Calculated properties

- dicobalt silicide (Co₂Si) (Fm-3m): r2SCAN Poisson's ratio (Voigt–Reuss–Hill average) 0.382, polycrystalline longitudinal elastic wave velocity v_l 5.959 km s⁻¹, S-wave velocity of the polycrystalline material 2.600 km s⁻¹, elastic Debye temperature θ_D 382.9 K
- Mo₂TaNbAs₆ (Cm): r2SCAN mean density of states in a window of roughly ±0.2 eV centred on E_F 0.410 states/eV per atom